WC-type ZrS [P-6m2], biaxial ε∥ = +2%, (10-10) plane
functional: PET-OMAD-S (machine-learned potential)
E_strained − E_unstrained: 11.91 meV/atom
average of the two in-plane principal stresses (tension taken as positive): 5.455 GPa

SnSi₂ [I-4m2], biaxial ε∥ = +2%, (001) plane
functional: LDA
E_strained − E_unstrained: 7.146 meV/atom
average of the two in-plane principal stresses (tension taken as positive): 2.303 GPa

Al₂Ag₂Mg [C2/m], biaxial ε∥ = +3.6%, (001) plane
functional: r2SCAN
remark: doubtful
E_strained − E_unstrained: 14.43 meV/atom

NiAs-type MgSe, +3% (0001) biaxial strain, out-of-plane dimension fixed
functional: r2SCAN
E_strained − E_unstrained: 18.06 meV/atom
average of the two in-plane principal stresses (tension taken as positive): 4.469 GPa

SrGa4O7 [C2/c], -0.8% uniaxial strain along [001]
functional: r2SCAN
E_strained − E_unstrained: 0.416 meV/atom
applied uniaxial stress (σ > 0 for tension): -1.170 GPa

wurtzite GaP [P6₃mc], uniaxial [11-20] strain of -0.8%
functional: PBEsol
E_strained − E_unstrained: 0.673 meV/atom
applied uniaxial stress (σ > 0 for tension): -1.140 GPa

CsH2I [Pmmn], +2.4% biaxial strain in the (001) plane
functional: mBEEF
E_strained − E_unstrained: 1.210 meV/atom
average of the two in-plane principal stresses (tension taken as positive): 0.270 GPa

Ca₃SeC₃ [Cmmm], uniaxial [010] strain of +1.5%
functional: PET-MAD-S 1.6+D3(BJ) (machine-learned potential)
E_strained − E_unstrained: 2.518 meV/atom
applied uniaxial stress (σ > 0 for tension): 2.562 GPa

Y₄MgSe₇ [Cm], uniaxial [010] strain of +2%
functional: r2SCAN
remark: doubtful: the cells may differ in a second way, such as a distortion that only some of them made, so their differences needn't come from the stated change
E_strained − E_unstrained: 3.948 meV/atom
applied uniaxial stress (σ > 0 for tension): 2.263 GPa

BeO [P4₂/mnm], uniaxial [110] strain of -1%
functional: r2SCAN
E_strained − E_unstrained: 0.805 meV/atom
applied uniaxial stress (σ > 0 for tension): -3.623 GPa

Ge₃Se₄O₂ [P1], biaxial ε∥ = -1.2%, (010) plane
functional: PBEsol
E_strained − E_unstrained: 1.386 meV/atom
average of the two in-plane principal stresses (tension taken as positive): -0.821 GPa

3C-SiC [F-43m], +0.5% biaxial strain in the (110) plane
functional: AM05
E_strained − E_unstrained: 0.870 meV/atom
average of the two in-plane principal stresses (tension taken as positive): 2.764 GPa

hexagonal LiO [P6₃/mmc], +3% shear deformation between [0001] and [11-20]
functional: r2SCAN
E_strained − E_unstrained: 0.927 meV/atom
σ_shear: 1.244 GPa

In4GaAs4Sb [I-4m2], +1.5% biaxial strain in the (001) plane
functional: r²SCAN+D3(BJ)-ATM
E_strained − E_unstrained: 3.098 meV/atom
average of the two in-plane principal stresses (tension taken as positive): 1.149 GPa

Sr3Al2As4 [C2/c], +1.5% biaxial strain in the (100) plane
functional: PBEsol
E_strained − E_unstrained: 3.412 meV/atom
average of the two in-plane principal stresses (tension taken as positive): 1.329 GPa

Zn₃Cd₄S₅Te₂ [R3m], biaxial ε∥ = +1%, (0001) plane
functional: r2SCAN
E_strained − E_unstrained: 1.499 meV/atom
average of the two in-plane principal stresses (tension taken as positive): 0.934 GPa